First-principles data

## hexagonal Mg$_2$Zn (P-6m2, No. 187)
BLYP results
density of states within about 0.2 eV of the Fermi level: 0.373 states/eV per atom

## MoReSe4 (P-6m2)
vdW-DF-cx results
density of states within about 0.2 eV of the Fermi level: 0.563 states/eV per atom

## monoclinic CoPt$_2$Ni (Cm, No. 8), -0.5% uniaxial strain parallel to [100]
GGA-PBE results
density of states within about 0.2 eV of the Fermi level: 1.164 states/eV per atom
mean Fermi velocity: 2.860 10⁵ m/s
spin polarisation near the Fermi level: -55.74 %
largest spin moment on one atom: 1.867 μB

## monoclinic Sr$_2$Ga$_3$Al$_5$ (P2, No. 3), P = 4 GPa
LDA results
density of states within about 0.2 eV of the Fermi level: 0.230 states/eV per atom

## rhombohedral AuSbTe$_2$ (R3m, No. 160), under biaxial strain of -1.5% in the (0001) plane
PBE+D3(BJ) results
density of states within about 0.2 eV of the Fermi level: 0.600 states/eV per atom
mean Fermi velocity: 8.015 10⁵ m/s

## trigonal Zr$_3$CN$_2$ (P-3m1, No. 164), under biaxial strain of +0.75% in the (11-20) plane
GGA-PBE results
density of states within about 0.2 eV of the Fermi level: 0.313 states/eV per atom

## tetragonal Ti$_2$Nb$_2$VN$_5$ (I4mm, No. 107), (100) in-plane biaxial strain of +2%, no out-of-plane cell relaxation
BLYP results
density of states within about 0.2 eV of the Fermi level: 0.602 states/eV per atom
mean in-plane stress, positive in tension: 10.45 GPa

## Nb2Pt2S4Te3Se, sheet
WC results
density of states within about 0.2 eV of the Fermi level: 0.551 states/eV per atom

## Heusler MnFe2Al (Fm-3m)
r²SCAN results
remark: not the ground state; doubtful
density of states within about 0.2 eV of the Fermi level: 1.116 states/eV per atom
spin polarisation near the Fermi level: -34.85 %

## hexagonal Mg$_5$In (P-62m, No. 189), +1.5% strain along [0001], no Poisson relaxation
SCAN results
remark: doubtful
density of states within about 0.2 eV of the Fermi level: 0.454 states/eV per atom

## tetragonal Ta$_2$WC$_3$ (I4/mmm, No. 139)
AM05 results
density of states within about 0.2 eV of the Fermi level: 0.381 states/eV per atom

## hexagonal YTe (P-6m2, No. 187), (0001) in-plane biaxial strain of +2.25%, no out-of-plane cell relaxation
GGA-PBE results
density of states within about 0.2 eV of the Fermi level: 1.400 states/eV per atom
mean Fermi velocity: 2.598 10⁵ m/s
energy relative to the unstrained cell: 10.46 meV/atom
mean in-plane stress, positive in tension: 2.568 GPa